Simulation summary

Q: What does DFT-PBEsol give for a neutral Cd-site vacancy (VCd) (next to 1 Se and 3 Te) in monoclinic Cd4HgSeTe4 (Cm) (30-atom cell, from the pure elements) (remark: doubtful)?
A: The defect formation enthalpy ΔHf is 2.40 eV.